Simulation summary

## rubidium lithium thallium chloride Rb<sub>2</sub>LiTlCl<sub>6</sub> (Fm-3m)
DFT (r2SCAN) results
volume per atom: 27.2 A^3/atom

## MgRh2NiC (P4/mmm), -2.4% biaxial strain in the (110) plane, other dimensions held
OFR2 results
calculated band gap: 0.00 eV